DFT results

transition-state theory on rev-vdW-DF2//r2SCAN+rVV10 run on aminated m-HfO₂(001) (3.8 μ-NH₂ and 3.8 μ-OH per nm²), reaction N-H* + MoO2Cl2 → N-MoO2Cl* + HCl, 1.06 nm² cell, gas at 10 Pa (remark: this method missed its lab check on sticking probabilities; a higher saddle may lie on the way; the slab has a lower form) finished: kB T² d ln k/dT for the reaction from the adsorbed state at 250 °C = 0.96 eV, log10 of the first-order rate constant for reaction of the adsorbed species, in s⁻¹, at 250 °C = 3.3, log10 of the rate constant of the reverse reaction in s⁻¹ at 250 °C = 8.8, log10 γ (γ = reaction probability per collision) at 250 °C = -1.2
optB88-vdW//r2SCAN+rVV10 run on TiN (100), bare, reaction [C2H5S]* + Ru(EtCp)2 → EtCp* + [C2H5S]Ru(EtCp) (Ru(EtCp)2 = bis(ethylcyclopentadienyl)ruthenium) at a full inhibitor layer of diethyl disulfide (bound by Et2S2 → 2 C2H5S*; 2.8 per nm²), less one molecule per cell,, 1.78 nm² cell (remark: not checked against measurements; from a constrained structure, not a true saddle; the constraint may raise the top) finished: saddle-point energy relative to the isolated reactants = 1.66 eV, activation energy from the adsorbed state = 2.64 eV
transition-state theory on HSE06-D3(BJ)//r2SCAN+rVV10 run on non-crystalline SiO₂ with 4.1 surface OH groups per square nanometer, RuO4 adsorbed on a full inhibitor layer of (dimethylamino)dimethyl(octyl)silane (bound by SiMe2(nOct)(NMe2) + H* → SiC10H23* + C2H7N; 2.8 per nm²), 1.45 nm² cell (remark: not checked against measurements; one patch of a glass that a learned potential made; the slab has a lower form; with estimated vibrations) finished: Arrhenius activation energy of molecular desorption at 250 °C = 0.51 eV, 150 °C rate constant for desorption as the intact molecule, as log10(k/s⁻¹) = 9.3, 250 °C rate constant for desorption as the intact molecule, as log10(k/s⁻¹) = 10.5, 350 °C rate constant for desorption as the intact molecule, as log10(k/s⁻¹) = 11.2
rev-vdW-DF2//r2SCAN+rVV10 run on (2×1) oxygen-covered W(110) surface (½ ML in threefold sites), reaction [C4H9S]* + MoCl5 → Cl* + [C4H9S]MoCl4* at a full inhibitor layer of butanethiol (bound by BuSH → C4H9S* + ½ H2; 5.3 per nm²), less one molecule per cell,, 1.70 nm² cell (remark: not checked against measurements; the reference layer relaxed to a lower form; the top may be a constrained point on the way into the layer) finished: saddle-point energy relative to the isolated reactants = -0.80 eV
transition-state theory on rev-vdW-DF2//r2SCAN+rVV10 run on bare copper(111), reaction C4H11O3Si* + H2 → Si(nBu)(OH)3 + H* at a full inhibitor layer of butyltrihydroxysilane (bound by Si(nBu)(OH)3 → SiC4H11O3* + ½ H2; 5.4 per nm²), 1.48 nm² cell, gas at 10 Pa (remark: r2SCAN+rVV10 missed its lab check on layers' densities and losses; may be too slow, as its settled product isn't used; the reference surface relaxed to a lower form; the saddle may be that of another motion; the top comes before the co-reactant splits) finished: log10 of the rate constant of the reverse reaction in s⁻¹ at 250 °C = 5.4, log10 γ (γ = reaction probability per collision) at 250 °C = -15.4
transition-state theory on r2SCAN+rVV10 run on bare Ru(0001), reaction [C8H17S]* + HfCl4 → Cl* + [C8H17S]HfCl3 at a full inhibitor layer of 1-octanethiol (bound by OctSH → C8H17S* + ½ H2; 5.7 per nm²), less one molecule per cell,, 1.57 nm² cell, gas at 10 Pa (remark: not checked against measurements; from a constrained structure, not a true saddle; the products lie above the transition state; the reference layer relaxed to a lower form; the top may be a constrained point on the way into the layer; with estimated vibrations) finished: log10 of the frequency factor for reaction of the adsorbed molecule in s⁻¹ at 250 °C = 12.1, log10 of the first-order rate constant for reaction of the adsorbed species, in s⁻¹, at 250 °C = 1.9